Computed values

Formula	Space group	Case	Method	Remark	Result	measured
GaAlPAs	R3m	-3% uniaxial strain along [0001], other dimensions held	PBEsol	without LO-TO splitting	highest zone-center phonon frequency 449 cm⁻¹	-
Pb3CdSnS5	R3m	+0.5% uniaxial strain along [0001]	HSE06	without LO-TO splitting	highest zone-center phonon frequency 247 cm⁻¹	-
ordered Cd₀.₅Zn₀.₅S	No. 156	under biaxial strain of +2% in the (0001) plane	r2SCAN	-	lattice constant a 4.044 Å; lattice constant c 6.485 Å; density 4.373 g/cm³; mean distance to the nearest neighbour 2.402 Å; shortest distance from Zn to its first shell of neighbours 2.330 Å; longest distance from Zn to its first shell of neighbours 2.429 Å	-
SnGe₂S₅Te	No. 1	-	SOGGA	-	computed smallest direct gap 0.446 eV	-
ordered Mg₀.₂Cd₀.₈Se	No. 82	fixed MgCd₄S₅ cell	HSE06	-	computed smallest direct gap 2.303 eV	-
CuMgO₂	No. 67	+3% [010] uniaxial strain, lateral dimensions fixed	r2SCAN	without LO-TO splitting	highest zone-center phonon frequency 523 cm⁻¹	-
Rb2Ga2SeTe3	C2	-	r2SCAN+D3(BJ)+SOC	-	mean electron effective mass 0.35 electron masses	-
wurtzite BeO	-	-	GW (G0W0 from HSE06)	-	computed band gap 11.22 eV	band gap 10.59 eV (wurtzite)